Calculated properties

We ran r2SCAN+rVV10 on TeSeF in P-1, no. 2 and found that its electrons per atom (filled shells, Te 5s) is 1.9, its band centre from the Fermi level (filled shells, Te 5s) is -11.54 eV, its electrons per atom (filled shells, Te 5p) is 2.9, its band centre from the Fermi level (filled shells, Te 5p) is -4.38 eV, its electrons per atom (filled shells, Se 4p) is 4.2 and its band centre from the Fermi level (filled shells, Se 4p) is -3.09 eV.
We ran r2SCAN+rVV10 on (C2H5N4)(NO3) in Cc and found that its electrons per atom (filled shells, N 2p) is 3.1 and its band centre from the valence band top (filled shells, N 2p) is -5.69 eV.
When LaSn4 in Imma is calculated with r²SCAN, the electrons per atom (filled shells, La 5d) is 2.3, the band centre from the Fermi level (filled shells, La 5d) is -2.65 eV, the electrons per atom (filled shells, La 4f) is 0.2, the band centre from the Fermi level (filled shells, La 4f) is -1.24 eV, the electrons per atom (filled shells, Sn 5s) is 1.5 and the band centre from the Fermi level (filled shells, Sn 5s) is -6.95 eV.
When CuSb2Xe2F16 in P21/c, no. 14 is calculated with r2SCAN+U+rVV10, the electrons per atom (filled shells, Cu 3d) is 9.0, the band centre from the valence band top (filled shells, Cu 3d) is -2.84 eV, the electrons per atom (filled shells, Sb 5s) is 0.6, the band centre from the valence band top (filled shells, Sb 5s) is -7.83 eV, the electrons per atom (filled shells, Sb 5p) is 0.8 and the band centre from the valence band top (filled shells, Sb 5p) is -4.54 eV.
When VCoRhZn in F-43m, no. 216 is calculated with r²SCAN, the electrons per atom (filled shells, Zn 3d) is 9.9 and the band centre from the Fermi level (filled shells, Zn 3d) is -7.37 eV.
We ran r2SCAN+rVV10 on BiCuSnTe3 in P21/m and found that its electrons per atom (filled shells, Bi 6s) is 2.0, its band centre from the Fermi level (filled shells, Bi 6s) is -11.45 eV, its electrons per atom (filled shells, Bi 6p) is 2.6, its electrons per atom (filled shells, Cu 3d) is 9.8, its band centre from the Fermi level (filled shells, Cu 3d) is -2.60 eV and its electrons per atom (filled shells, Sn 5s) is 1.9.
We ran r2SCAN+rVV10 on La2CuBi4 in P-4m2, no. 115 and found that its electrons per atom (filled shells, La 5d) is 2.2, its electrons per atom (filled shells, La 4f) is 0.2, its band centre from the Fermi level (filled shells, La 4f) is -1.23 eV, its electrons per atom (filled shells, Cu 3d) is 9.7, its band centre from the Fermi level (filled shells, Cu 3d) is -3.14 eV and its electrons per atom (filled shells, Bi 6s) is 1.7.
We ran r2SCAN+U on NaInNpBr6 in P-31c, no. 163 and found that its electrons per atom (filled shells, In 5s) is 1.9, its band centre from the valence band top (filled shells, In 5s) is -2.23 eV, its electrons per atom (filled shells, In 5p) is 0.8, its electrons per atom (filled shells, Np 6d) is 2.2, its electrons per atom (filled shells, Np 5f) is 3.8 and its band centre from the valence band top (filled shells, Np 5f) is -1.91 eV.
When La4Rh2Pd in I-42d is calculated with r²SCAN, the electrons per atom (filled shells, La 5d) is 2.1, the band centre from the Fermi level (filled shells, La 5d) is -2.11 eV, the electrons per atom (filled shells, La 4f) is 0.2, the band centre from the Fermi level (filled shells, La 4f) is -2.11 eV, the electrons per atom (filled shells, Rh 4d) is 8.3 and the band centre from the Fermi level (filled shells, Rh 4d) is -2.51 eV.
When Cs3KTe2O8 in P-3m1, no. 164 is calculated with r²SCAN, the electrons per atom (filled shells, Cs 5p) is 5.9, the band centre from the valence band top (filled shells, Cs 5p) is -5.66 eV, the electrons per atom (filled shells, K 3p) is 6.0, the band centre from the valence band top (filled shells, K 3p) is -10.70 eV, the electrons per atom (filled shells, Te 5s) is 0.7 and the band centre from the valence band top (filled shells, Te 5s) is -7.49 eV.
We ran r²SCAN on K2Mg2TeO6 in C2/m, no. 12 and found that its electrons per atom (filled shells, O 2p) is 5.2 and its band centre from the valence band top (filled shells, O 2p) is -1.77 eV.
We ran r²SCAN on Ti3Ni4Bi2Sb2 in I-42m, no. 121 and found that its electrons per atom (filled shells, Bi 6p) is 3.7, its band centre from the valence band top (filled shells, Bi 6p) is -3.01 eV, its electrons per atom (filled shells, Sb 5s) is 1.6, its band centre from the valence band top (filled shells, Sb 5s) is -10.07 eV, its electrons per atom (filled shells, Sb 5p) is 3.8 and its band centre from the valence band top (filled shells, Sb 5p) is -3.53 eV.
When Y2Pt3AgAl4 in P-4m2, no. 115 is calculated with r²SCAN, the electrons per atom (filled shells, Al 3p) is 2.3 and the band centre from the Fermi level (filled shells, Al 3p) is -3.27 eV.
When FeRhSi in P4/nmm, no. 129 is calculated with r²SCAN, the electrons per atom (filled shells, Fe 3d) is 6.7, the band centre from the Fermi level (filled shells, Fe 3d) is -3.19 eV, the electrons per atom (filled shells, Rh 4d) is 8.4, the band centre from the Fermi level (filled shells, Rh 4d) is -3.19 eV, the electrons per atom (filled shells, Si 3p) is 2.9 and the band centre from the Fermi level (filled shells, Si 3p) is -4.70 eV.
When NiPdAuSn in F-43m, no. 216 is calculated with r²SCAN, the electrons per atom (filled shells, Ni 3d) is 9.0, the band centre from the Fermi level (filled shells, Ni 3d) is -1.42 eV, the electrons per atom (filled shells, Pd 4d) is 9.4, the band centre from the Fermi level (filled shells, Pd 4d) is -3.38 eV, the electrons per atom (filled shells, Au 5d) is 9.7 and the band centre from the Fermi level (filled shells, Au 5d) is -4.84 eV.
When Ru2NbSn in I4/mmm is calculated with r²SCAN, the electrons per atom (filled shells, Ru 4d) is 7.5, the band centre from the Fermi level (filled shells, Ru 4d) is -2.78 eV, the electrons per atom (filled shells, Nb 4d) is 4.0, the band centre from the Fermi level (filled shells, Nb 4d) is -3.44 eV, the electrons per atom (filled shells, Sn 5s) is 1.2 and the band centre from the Fermi level (filled shells, Sn 5s) is -9.13 eV.
When EuH2SiO4 in I-42d is calculated with r²SCAN, the electrons per atom (filled shells, Si 3p) is 0.9, the band centre from the valence band top (filled shells, Si 3p) is -8.72 eV, the electrons per atom (filled shells, O 2p) is 5.0 and the band centre from the valence band top (filled shells, O 2p) is -7.24 eV.
We ran r²SCAN on SrZnTeO5 in C2/c, no. 15 and found that its electrons per atom (filled shells, O 2p) is 5.2 and its band centre from the valence band top (filled shells, O 2p) is -2.25 eV.
We ran r²SCAN on CuAgAuZn2 in Cmcm, no. 63 and found that its electrons per atom (filled shells, Zn 3d) is 10 and its band centre from the Fermi level (filled shells, Zn 3d) is -7.82 eV.
We ran r²SCAN on RbPoO2(OH) in P-1 and found that its electrons per atom (filled shells, H 1s) is 0.3 and its band centre from the valence band top (filled shells, H 1s) is -5.44 eV.
When CaScZrIr2 in I-4m2, no. 119 is calculated with r²SCAN, the electrons per atom (filled shells, Sc 3d) is 1.8, the band centre from the Fermi level (filled shells, Sc 3d) is -2.15 eV, the electrons per atom (filled shells, Zr 4d) is 3.0, the band centre from the Fermi level (filled shells, Zr 4d) is -2.42 eV, the electrons per atom (filled shells, Ir 5d) is 8.2 and the band centre from the Fermi level (filled shells, Ir 5d) is -2.77 eV.
When Y2Rh3CuGe4 in P-4m2, no. 115 is calculated with r²SCAN, the electrons per atom (filled shells, Ge 4s) is 1.4, the band centre from the Fermi level (filled shells, Ge 4s) is -9.31 eV, the electrons per atom (filled shells, Ge 4p) is 2.9 and the band centre from the Fermi level (filled shells, Ge 4p) is -3.56 eV.
We ran r2SCAN+rVV10 on Ca3AlSb3 in Cmce and found that its electrons per atom (filled shells, Al 3p) is 2.2, its electrons per atom (filled shells, Sb 5s) is 1.7, its band centre from the valence band top (filled shells, Sb 5s) is -8.73 eV, its electrons per atom (filled shells, Sb 5p) is 4.5 and its band centre from the valence band top (filled shells, Sb 5p) is -1.76 eV.
When Y2ZnSb in Amm2, no. 38 is calculated with r2SCAN+rVV10, the electrons per atom (filled shells, Sb 5p) is 3.9 and the band centre from the Fermi level (filled shells, Sb 5p) is -3.19 eV.
We ran r2SCAN+rVV10 on La4BiAs2 in Cmcm, no. 63 and found that its electrons per atom (filled shells, La 5d) is 2.1, its electrons per atom (filled shells, La 4f) is 0.1, its band centre from the Fermi level (filled shells, La 4f) is -1.97 eV, its electrons per atom (filled shells, Bi 6s) is 1.6, its band centre from the Fermi level (filled shells, Bi 6s) is -10.82 eV and its electrons per atom (filled shells, Bi 6p) is 3.7.
When filled skutterudite CeFe4As12 is calculated with r²SCAN, the electrons per atom (filled shells, Ce 5d) is 2.3, the electrons per atom (filled shells, Ce 4f) is 1.3, the band centre from the Fermi level (filled shells, Ce 4f) is -1.02 eV, the electrons per atom (filled shells, Fe 3d) is 7.0, the band centre from the Fermi level (filled shells, Fe 3d) is -1.71 eV and the electrons per atom (filled shells, As 4s) is 1.7.
We ran r²SCAN on ScPt6Ga in P4/mmm and found that its electrons per atom (filled shells, Ga 4p) is 2.1 and its band centre from the Fermi level (filled shells, Ga 4p) is -5.00 eV.
We ran r²SCAN on La4Fe in Fdd2, no. 43 and found that its electrons per atom (filled shells, La 5d) is 2.2, its band centre from the Fermi level (filled shells, La 5d) is -1.33 eV, its electrons per atom (filled shells, La 4f) is 0.2, its band centre from the Fermi level (filled shells, La 4f) is -1.41 eV, its electrons per atom (filled shells, Fe 3d) is 7.0 and its band centre from the Fermi level (filled shells, Fe 3d) is -1.95 eV.
When MgRuPtSn in Pmmm, no. 47 is calculated with r²SCAN, the electrons per atom (filled shells, Sn 5p) is 2.8 and the band centre from the Fermi level (filled shells, Sn 5p) is -4.53 eV.
When Sc4PtZnGa2 in R-3m, no. 166 is calculated with r²SCAN, the electrons per atom (filled shells, Ga 4s) is 1.3, the band centre from the Fermi level (filled shells, Ga 4s) is -6.77 eV, the electrons per atom (filled shells, Ga 4p) is 2.8 and the band centre from the Fermi level (filled shells, Ga 4p) is -2.52 eV.
We ran r2SCAN+rVV10 on La3As2 in R-3m and found that its electrons per atom (filled shells, La 5d) is 2.0, its electrons per atom (filled shells, La 4f) is 0.1, its band centre from the Fermi level (filled shells, La 4f) is -1.73 eV, its electrons per atom (filled shells, As 4s) is 1.5, its band centre from the Fermi level (filled shells, As 4s) is -10.27 eV and its electrons per atom (filled shells, As 4p) is 3.7.
We ran r²SCAN on RhPdPtSn in F-43m and found that its electrons per atom (filled shells, Sn 5s) is 1.3, its band centre from the Fermi level (filled shells, Sn 5s) is -8.49 eV, its electrons per atom (filled shells, Sn 5p) is 2.5 and its band centre from the Fermi level (filled shells, Sn 5p) is -4.51 eV.